Formula & Space group & Case & Theory & Ionization energy [eV] \\
\hline
monoclinic Ag2Te(010) surface & - & 6.6 Å film & DFT (LDA) & 5.0 \\
trigonal As2 Cd2 Sr1(0001) surface & P-3m1, #164 & 14.7 Å film & DFT-PBEsol & 4.2 \\
Cs2TiPCl & P-6m2 & (11-20) surface, 6.4 Å film & DFT-r2SCAN & 2.9 \\
tetragonal Al2 Ga1 P3(100) surface & I-4m2, #119 & 5.8 Å film & DFT (LDA) & 5.8 \\